Calculated properties

| Compound | Symmetry | Functional | Remark | ΔE_mix vs. Cmmm FeBiO4 and Cmmm FeSbO4 [meV atom⁻¹] |
|---|---|---|---|---|
| Fe2BiSbO8 | No. 71 | LDA | not the ground state; doubtful: it includes the strain energy of another functional's geometry | 7.937 |